Calculated properties

According to DFT-r2SCAN, Ni<sub>2</sub>FeCa<sub>4</sub>C<sub>5</sub> [C2/m] has an average volume per atom of 16 A^3/atom.